Simulation summary

hybrid DFT (HSE06) run on HfCr₃Al₂C₂ (space group P3m1, #156) finished: elastic constant C33 = 327.4 GPa, elastic constant C44 = 162.1 GPa, Poisson's ratio (Hill average) = 0.205, longitudinal speed of sound in a polycrystal = 7.293 km/s, transverse speed of sound in a polycrystal = 4.443 km/s, elastic Debye temperature = 638.3 K
DFT (r2SCAN) run on Hf₂Cu₂PbSiAs₂ (space group P4̄m2, #115), in the Hf₂Cu₂GeSiAs₂ lattice finished: elastic constant C33 = 219.4 GPa, elastic constant C44 = 74.08 GPa, Poisson's ratio (Hill average) = 0.284, longitudinal speed of sound in a polycrystal = 5.007 km/s, transverse speed of sound in a polycrystal = 2.752 km/s, elastic Debye temperature = 361.7 K
r2SCAN+rVV10 run on Pt5Se6Te4 (space group P-3m1) finished: elastic constant C33 = 31.80 GPa, elastic constant C44 = 30.73 GPa, Poisson's ratio (Hill average) = 0.243
DFT (r2SCAN) run on Zr5Cd2C3 (space group R-3m) finished: elastic constant C33 = 203.5 GPa, elastic constant C44 = 34.14 GPa, Poisson's ratio (Hill average) = 0.284, longitudinal speed of sound in a polycrystal = 5.466 km/s, transverse speed of sound in a polycrystal = 3.002 km/s, elastic Debye temperature = 384.8 K
HSEsol run on MoAl₅ (space group R32, #155) finished: elastic constant C33 = 302.6 GPa, elastic constant C44 = 109.2 GPa, Poisson's ratio (Hill average) = 0.202, longitudinal speed of sound in a polycrystal = 7.893 km/s, transverse speed of sound in a polycrystal = 4.823 km/s, elastic Debye temperature = 643.5 K
DFT (PBEsol) run on PtAgRu₆ (space group P4/mmm, #123) finished: elastic constant C33 = 461.6 GPa, elastic constant C44 = 187.8 GPa, Poisson's ratio (Hill average) = 0.270, longitudinal speed of sound in a polycrystal = 6.161 km/s, transverse speed of sound in a polycrystal = 3.460 km/s, elastic Debye temperature = 476.9 K
optB88-vdW run on TiAgAl (space group P6₃/mmc, #194) finished: elastic constant C33 = 159.7 GPa, elastic constant C44 = 44.56 GPa, Poisson's ratio (Hill average) = 0.300, longitudinal speed of sound in a polycrystal = 5.443 km/s, transverse speed of sound in a polycrystal = 2.910 km/s, elastic Debye temperature = 379.1 K
DFT (r2SCAN) run on Ta₄Nb₃ (space group P6/mmm, #191) finished: elastic constant C33 = 311.6 GPa, elastic constant C44 = 35.05 GPa, Poisson's ratio (Hill average) = 0.378, longitudinal speed of sound in a polycrystal = 4.463 km/s, transverse speed of sound in a polycrystal = 1.974 km/s, elastic Debye temperature = 251.1 K
BEEF-vdW run on H₂Mg₂O₃ (space group P3̄m1, #164) finished: elastic constant C33 = 38.42 GPa, elastic constant C44 = 11.64 GPa, Poisson's ratio (Hill average) = 0.227
DFT (r2SCAN) run on Nb₈Mo (space group I4/mmm, #139) finished: elastic constant C33 = 269.6 GPa, elastic constant C44 = 7.34 GPa, Poisson's ratio (Hill average) = 0.442
hybrid DFT (HSE06) run on V₂GaB (space group P6₃/mmc, #194) finished: elastic constant C33 = 302.7 GPa, elastic constant C44 = 143.4 GPa, Poisson's ratio (Hill average) = 0.235, longitudinal speed of sound in a polycrystal = 7.280 km/s, transverse speed of sound in a polycrystal = 4.284 km/s, elastic Debye temperature = 614.7 K
DFT (r2SCAN) run on Zr6FeSb2 (space group P-62m) finished: elastic constant C33 = 188.9 GPa, elastic constant C44 = 77.05 GPa, Poisson's ratio (Hill average) = 0.271, longitudinal speed of sound in a polycrystal = 5.314 km/s, transverse speed of sound in a polycrystal = 2.978 km/s, elastic Debye temperature = 356.2 K
rev-vdW-DF2 run on As2S2Se (space group R-3m) finished: elastic constant C33 = 41.89 GPa, elastic constant C44 = 23.48 GPa, Poisson's ratio (Hill average) = 0.227
DFT (r2SCAN) run on Sc₃As₂Se (space group P3̄m1, #164), in the Sc₃As₂S lattice finished: elastic constant C33 = 170.9 GPa, elastic constant C44 = 85.66 GPa, Poisson's ratio (Hill average) = 0.239, longitudinal speed of sound in a polycrystal = 6.196 km/s, transverse speed of sound in a polycrystal = 3.630 km/s, elastic Debye temperature = 443.8 K
vdW-DF-C09 run on SrY₂Cl₈ (space group P4/mmm, #123) finished: elastic constant C33 = 65.96 GPa, elastic constant C44 = 8.74 GPa, Poisson's ratio (Hill average) = 0.321, longitudinal speed of sound in a polycrystal = 4.569 km/s, transverse speed of sound in a polycrystal = 2.347 km/s, elastic Debye temperature = 264.6 K
DFT (r2SCAN) run on Mo₂ZnN (space group P6₃/mmc, #194) finished: elastic constant C33 = 401.4 GPa, elastic constant C44 = 132.8 GPa, Poisson's ratio (Hill average) = 0.328, longitudinal speed of sound in a polycrystal = 6.297 km/s, transverse speed of sound in a polycrystal = 3.184 km/s, elastic Debye temperature = 457.4 K
DFT (r2SCAN) run on CuNi₂InSb (space group P3m1, #156) finished: elastic constant C33 = 204.9 GPa, elastic constant C44 = 51.42 GPa, Poisson's ratio (Hill average) = 0.318, longitudinal speed of sound in a polycrystal = 4.731 km/s, transverse speed of sound in a polycrystal = 2.446 km/s, elastic Debye temperature = 325.1 K
DFT (r2SCAN) run on RbNa₂Ag₃P₂ (space group R3̄m, #166) finished: elastic constant C33 = 58.98 GPa, elastic constant C44 = 21.28 GPa, Poisson's ratio (Hill average) = 0.296, longitudinal speed of sound in a polycrystal = 3.522 km/s, transverse speed of sound in a polycrystal = 1.895 km/s, elastic Debye temperature = 218.9 K
AM05 run on Mg5RhAg (space group P4/mmm) finished: elastic constant C33 = 75.76 GPa, elastic constant C44 = 31.28 GPa, Poisson's ratio (Hill average) = 0.315, longitudinal speed of sound in a polycrystal = 4.898 km/s, transverse speed of sound in a polycrystal = 2.546 km/s, elastic Debye temperature = 314.0 K
DFT (LDA) run on Sc₂ZrCo₃ (space group P4/mmm, #123) (remark: doubtful) finished: elastic constant C33 = 202.9 GPa, elastic constant C44 = 50.43 GPa, Poisson's ratio (Hill average) = 0.354, longitudinal speed of sound in a polycrystal = 5.599 km/s, transverse speed of sound in a polycrystal = 2.661 km/s, elastic Debye temperature = 366.4 K
DFT (PBEsol) run on CuAu-type In₀.₅Ga₀.₅P finished: elastic constant C33 = 113.2 GPa, elastic constant C44 = 52.45 GPa, Poisson's ratio (Hill average) = 0.270, Vickers hardness (empirical estimate) = 6.114 GPa, longitudinal speed of sound in a polycrystal = 5.333 km/s, transverse speed of sound in a polycrystal = 2.992 km/s
hybrid DFT (HSE06) run on Pd5GaP (space group P4/mmm) finished: elastic constant C33 = 278.9 GPa, elastic constant C44 = 63.91 GPa, Poisson's ratio (Hill average) = 0.327, longitudinal speed of sound in a polycrystal = 5.160 km/s, transverse speed of sound in a polycrystal = 2.615 km/s, elastic Debye temperature = 356.3 K
hybrid DFT (HSE06) run on Ba₂TaSnO₆ (space group P4/mmm, #123) finished: elastic constant C33 = 172.3 GPa, elastic constant C44 = 72.62 GPa, Poisson's ratio (Hill average) = 0.229, longitudinal speed of sound in a polycrystal = 5.499 km/s, transverse speed of sound in a polycrystal = 3.262 km/s, elastic Debye temperature = 441.1 K
PBEsol+D3 run on TePCl (space group P3m1, #156), in the TeAsCl lattice finished: elastic constant C33 = 28.03 GPa, elastic constant C44 = 17.73 GPa, Poisson's ratio (Hill average) = 0.203